Calculated properties

Ti3MoGa2 [P4/mmm], Al substituting for Ga, 1 in 8 by PET-OMat-S (machine-learned potential) → ΔE_sub 0.16 eV
Ga₂SSeTe [Cm, no. 8], Cl_S defect, 1 in 6 by vdW-DF2 → ΔE_sub 0.17 eV
SnAsSe₃ [P6₃mc, no. 186], 2D form, 2 layers by r²SCAN → density of states N(E) averaged over approximately E_F ± 0.2 eV 0.509 states/eV per atom
Ni₅Ir₅La₂ [Pmmm, no. 47], Co_Ir defect (next to 4 Ir and 4 Ni), 1 in 10 by r²SCAN → density of states N(E) averaged over approximately E_F ± 0.4 eV 0.945 states/eV per atom
Sc₃Se [Pnma, no. 62] by HSE06 → density of states N(E) averaged over approximately E_F ± 0.4 eV 0.646 states/eV per atom
ordered Zr₀.₂Ti₀.₈(001) [I4/m, no. 87], 8.3 Å film by EAM (force field) → surface energy per unit area 1.45 J/m²
GaAu₃Mg₄(110) [P4/mmm, no. 123], 9.3 Å film by HSE06 (remark: doubtful: it includes the strain energy of another functional's geometry) → surface energy per unit area 0.82 J/m²
Pt2ZnGa2 [P4/mbm], (100) surface, 6.9 Å film by PBEsol → WF 4.76 eV
wolframite-type MgWO4 [P2/c], Ag substituting for Mg, 1 in 4 by r²SCAN → total spin magnetic moment of the cell 1 Bohr magnetons, largest single-site spin moment (m_max) 0.491 Bohr magnetons
SnCuBa(010) [C2/m, no. 12], 8.7 Å film by LDA → WF 3.01 eV
Ba₆O₅F [C2/m, no. 12] by PBEsol → B_0 73 GPa
NiPSe3 [C2/m], sheet, 1 layer by HSE06 (remark: not the ground state) → VBM depth below vacuum 5.75 eV